Computed values

When Sr6AsP2At3 (C2/m) (+2% uniaxial strain along [100]) is calculated with GGA-PBEsol (remark: doubtful), the mean electron mass is 0.42 electron masses.